Calculated properties

PtTa(110) surface in Pmma, orthorhombic, slab thickness = 8.7 Å by v2-sregTM => electronic density of states near the Fermi level (within about 0.2 eV) 0.732 states/eV per atom
W₅As₄(110) surface in I4/m, tetragonal, slab thickness = 20.3 Å by rev-vdW-DF2 (remark: doubtful: it includes the strain energy of another functional's geometry) => γ_surf 1.19 J/m2
CuLaCaTe₃(010) surface in P2₁/m, monoclinic, slab thickness = 8.6 Å by r2SCAN+rVV10 => calculated VBM–CBM gap 1.51 eV
Zn₄AgNi(100) surface in C2/m, monoclinic, slab thickness = 12.9 Å by HSE06 (remark: doubtful: it includes the strain energy of another functional's geometry) => γ_surf 0.90 J/m2
AlIn₅N₅As in P1, triclinic by r2SCAN => cell length a 3.532 Å, unit-cell parameter b 6.252 Å, unit cell dimension c 9.569 Å
CrVTaC₂ in R3m, rhombohedral by PBEsol+DMFT => largest long-lived d-shell local moment in the paramagnetic state 0.365 μ_B, maximum instantaneous local moment of a d shell 1.935 μ_B, mass enhancement m*/m 1.233
CdAg₄Ge₂S₇ in Cc, monoclinic, Ni substituting for Ag (site 4 of 4), 1 out of 8 by r2SCAN => substitutional energy 0.27 eV
Al₂Au₈Mg in P-1, triclinic by WC => electronic density of states near the Fermi level (within about 0.4 eV) 0.231 states/eV per atom
GaPt₂CaSi(100) surface in P4/nmm, tetragonal, slab thickness = 4.1 Å by TM => electron work function 3.77 eV
LaAuAsH in P3m1 by PET-OMat-S+D3(BJ) (machine-learned potential) => incompressibility 86 GPa
SnIn₃Au₃ in R-3, rhombohedral, Bi substituting for Sn, 1 out of 4 by PBEsol => electronic density of states near the Fermi level (within about 0.4 eV) 0.385 states/eV per atom
AlAu₄(010) surface in Cmmm, orthorhombic, slab thickness = 19.5 Å by PET-OMAD-S (machine-learned potential) => γ_surf 1.04 J/m2
Ga₂ScY₅O₂ in Amm2, orthorhombic by r2SCAN => isotropic aggregate V_S 3.147 km s⁻¹, θ_D from the mean sound velocity 380.2 K
Bi₄In₂Ba₃(010) surface in C2/m, monoclinic, slab thickness = 7.4 Å by PBEsol => ionization potential 3.46 eV
Hf₃S₂SeTe₃, neutral S vacancy in a sheet, periodic cell with 36 atoms by r2SCAN (remark: doubtful: the moment doesn't fit the electron count, so bands are partly filled on this k-mesh) => M_tot per cell 0.502 μ_B, largest atomic spin magnetic moment 0.032 μ_B
Ag2B2TeSe3 in P1 by M08-HX => median optical transition energy 7.606 eV
Sc₆S₂Se in C2/m, monoclinic by r2SCAN => average distance from S to its 9 nearest neighbors 2.843 Å
AgScSrSeTe₂ in Cmcm, orthorhombic by PBEsol => calculated VBM–CBM gap 0.38 eV
RhNiAuIn in F-43m, neutral Au vacancy, 32-atom cell by r2SCAN+rVV10 => electronic density of states near the Fermi level (within about 0.4 eV) 0.728 states/eV per atom
K₂IrF₆ (potassium hexafluoroiridate(IV)) in P-3m1, trigonal by r2SCAN+D3(BJ) => largest atomic spin magnetic moment 0.603 μ_B
PtLa₂Ge₃ in Pmm2, orthorhombic, Ca substituting for La (next to 8 Ge and 4 Pt), 1 out of 8 by HSE06 => electronic density of states near the Fermi level (within about 0.4 eV) 0.314 states/eV per atom
K2NiF4-type VSr₂O₄, Cu substituting for vanadium, 1 out of 5 by HISS => M_tot per cell 3 μ_B, largest atomic spin magnetic moment 0.799 μ_B
Zn₇BeTe₈ in Amm2, orthorhombic, Hg substituting for Zn (site 1 of 4), 1 out of 14 by MS-PBEl (remark: doubtful: it includes the strain energy of another functional's geometry) => substitutional energy 0.51 eV
L12 TiAl3 in Pm-3m, Re substituting for Al, 1 in 24 by HSE06 => electronic density of states near the Fermi level (within about 0.4 eV) 0.370 states/eV per atom
HgCd₂Mg₂Te₅(100) surface in Imm2, orthorhombic, slab thickness = 6.9 Å by PET-MAD-S 1.6 (machine-learned potential) => γ_surf 0.34 J/m2
In₂AuPd₈(001) surface in Immm, orthorhombic, slab thickness = 6.0 Å by r2SCAN => electron work function 4.70 eV
monoclinic ruthenium tetraphosphide(010) surface, slab thickness = 11.6 Å by r2SCAN => calculated VBM–CBM gap 0.41 eV [observed: bulk RuP4 (r, CdP4 type, P21/c): band gap 0.38 eV (powder, 300 to 500 K, thermal gap, twice the resistivity activation energy, resistivity vs temperature)]
Al₂CuAgS₄ in I-42m, tetragonal, Co substituting for Al, 1 out of 8 by r2SCAN => substitutional energy 2.26 eV
Ga₃In₂ScN₆ in Cm, monoclinic by r2SCAN => calculated largest E_g near the Fermi energy 1.443 eV, calculated energy of the lowest unoccupied state relative to the highest occupied state 1.443 eV
In₂RuY₆ in P31m, trigonal, Zr substituting for Y (14-fold site), 1 out of 18 by PBEsol => electronic density of states near the Fermi level (within about 0.4 eV) 1.208 states/eV per atom
Al₅GaP₄As₂ in P3m1, trigonal, neutral P vacancy (site 4 of 4), periodic cell with 36 atoms by r2SCAN+D4 (remark: doubtful) => M_tot per cell 1 μ_B
Fe2PdNi2 in P4/mbm, (100) surface, 6.7 Å film by EAM (force field) => γ_surf 1.43 J/m2